DFT results

According to TM, a PdVS2(11-20) slab (space group P-6m2, no. 187) (9.2 Å thick film) (remark: doubtful: it includes the strain energy of another functional's geometry) has a surface formation energy of 1.24 J m⁻². According to PET-OMAD-S (machine-learned potential), a CuRu2Ti3(110) slab (space group P4/mmm, no. 123) (8.6 Å thick film) has a surface formation energy of 2.10 J m⁻². At the r²SCAN level, the (001) surface of LaRhSi2 (space group Cmcm) (6.3 Å film) (remark: doubtful: it includes the strain energy of another functional's geometry) shows a surface formation energy of 1.28 J m⁻². At the r²SCAN level, a Cu2P(111) slab (space group Fm-3m, no. 225) (6.2 Å thick film) shows a surface formation energy of 0.87 J m⁻². At the EAM (force field) level, an Ag5Pd2(001) slab (space group C2/c, no. 15) (11.0 Å thick film) shows a surface formation energy of 1.31 J m⁻². At the PBEsol level, a Bi4CuAu5(110) slab (space group I4, no. 79) (6.1 Å thick film) shows a surface formation energy of 0.53 J m⁻². At the HSE06 level, an AgRh2Si(110) slab (space group P4/mmm, no. 123) (4.0 Å thick film) (remark: doubtful: it includes the strain energy of another functional's geometry) shows a surface formation energy of 1.64 J m⁻². At the vdW-DF-cx level, a GaIn4AsSb4(100) slab (space group I-4m2, no. 119) (9.0 Å thick film) (remark: doubtful: it includes the strain energy of another functional's geometry) shows a surface formation energy of 0.53 J m⁻².